DFT results

Sc4GaSnO in Cmcm by r2SCAN meta-GGA -> cell volume per atom 19.4 Å3/atom
Ba3Ag3Ga8 in Immm by r2SCAN meta-GGA -> Ba-5d N(E_F) per eV per Ba atom 0.54, Ag-4d N(E_F) per eV per Ag atom 0.050, Ga-4s N(E_F) per eV per Ga atom 0.042, Ga-4p N(E_F) per eV per Ga atom 0.34
CaMg14CoO16 in P4/mmm by r2SCAN+U -> conduction-band density-of-states effective mass 21 m_e, N_C (300 K) 2.4e+21 cm^-3, ΔE to next CB (same spin) 0.91 eV, m_h 13 m_e, effective hole mass for density of states calculations 12 m_e, effective density of states in the valence band at 300 K 9.8e+20 cm^-3
Sr2Pt3AgZn4 in P-4m2 by r2SCAN meta-GGA -> cell volume per atom 19.9 Å3/atom
Sc3MgIr8 in P3m1 by r2SCAN meta-GGA -> Sc-3d N(E_F) per eV per Sc atom 0.34, Ir-5d N(E_F) per eV per Ir atom 0.42
K3SrAm2O6 in C2/m by r2SCAN meta-GGA -> average atomic basin volume of potassium from Bader analysis 19.4 Å³, average atomic basin volume of strontium from Bader analysis 16.9 Å³, average atomic basin volume of americium from Bader analysis 17.5 Å³, average atomic basin volume of oxygen from Bader analysis 16.2 Å³
ScInCrF6 in C2 by r2SCAN+U -> magnetisation μ_0M 0.29 T
LaUBe26 in F432 by r2SCAN meta-GGA -> magnetization M 0.10 μB per atom
erbium cobaltite perovskite by r2SCAN+U -> electron effective mass along c 0.99 m_e, m_e*[100] 0.99 m_e, electron mass parallel to the b-axis 17 m_e
C16H18ClNO in P-1 by r2SCAN+rVV10 -> shortest C–H distance 1.08 angstrom, shortest C–O distance 1.21 angstrom, smallest carbon–carbon separation d_min 1.37 angstrom, shortest C–N distance 1.38 angstrom, shortest C–Cl distance 1.75 angstrom
Y3ZnC3 in Pmma by r2SCAN+rVV10 -> resistivity–mean free path product along the worst axis 92.4 ×10⁻¹⁶ Ω m²
praseodymium scandium borate (PrSc3(BO3)4) in C2/c by HSE06 hybrid DFT (remark: 4f levels left out) -> calculated VBM–CBM gap 6.45 eV
Na3InCl6 in P-31c by HSE06 hybrid DFT -> calculated VBM–CBM gap 5.39 eV
Pr2Ru3Ge5 in Ibam by r2SCAN meta-GGA -> density ρ 8.58 g/cm3
MgVF6 in P-1 by HSE06 hybrid DFT -> magnitude of the largest V magnetic moment within atomic spheres 0.78 Bohr magnetons
ThSn2 in Cmcm by r2SCAN meta-GGA -> ε_2^inter(0.5 eV) 64, ε_2^inter(0.75 eV) 49, ε_2^inter(1 eV) 42, ε_2^inter(1.25 eV) 35, ε_2^inter(1.5 eV) 25, ε_2^inter(2 eV) 21